Computed values

r²SCAN+rVV10 run on surface-hydroxylated m-HfO2(001) (7.6 OH_br/nm²), surface O atom (bonded to 2 Hf, and to B of the adsorbate; 0.1 Å below the adsorbate-free surface's top heavy atom) beside intact adsorbed BCl3, areal coverage of 0.95 per square nanometer finished: length of the O–Hf bond = 2.17 Å, length of the O-B bond to the adsorbed species = 1.41 Å